Calculated properties

We ran MACE-MPA-0 (machine-learned potential) on CaFe2Al3 (P4/mmm) and found that its lowest optical-branch frequency at the BZ center (negative for an imaginary mode) is 123.0 cm⁻¹.

We ran PET-OMAD-S (machine-learned potential) on Zr3Ag3Cu2 (P-62m) and found that its lowest optical-branch frequency at the BZ center (negative for an imaginary mode) is 105.8 cm⁻¹.

We ran DFT-r2SCAN on CaB2Se4 (Cccm) (on the lattice of CaB2S4) and found that its lowest optical-branch frequency at the BZ center (negative for an imaginary mode) is 64.20 cm⁻¹, its average high-frequency dielectric constant is 6.722 and its directionally averaged long-wavelength refractive index is 2.593.

We ran GFN1-xTB (tight binding) on WGe5C6 (C222) and found that its lowest optical-branch frequency at the BZ center (negative for an imaginary mode) is 104.3 cm⁻¹.

When Ca2AuIn3 (Cm) is calculated with PET-OMat-S (machine-learned potential), the lowest optical-branch frequency at the BZ center (negative for an imaginary mode) is 50.16 cm⁻¹.

We ran PET-OMat-S (machine-learned potential) on Ir2Si (Fm-3m) and found that its lowest optical-branch frequency at the BZ center (negative for an imaginary mode) is 136.1 cm⁻¹.

We ran PET-MAD-S 1.6+D3(BJ) (machine-learned potential) on CdSiBr6 (R-3) and found that its lowest optical-branch frequency at the BZ center (negative for an imaginary mode) is 52.15 cm⁻¹.

We ran DFT-PBEsol on PtAg3 (Pm-3m) (under 4 GPa pressure) and found that its lowest optical-branch frequency at the BZ center (negative for an imaginary mode) is 124.6 cm⁻¹.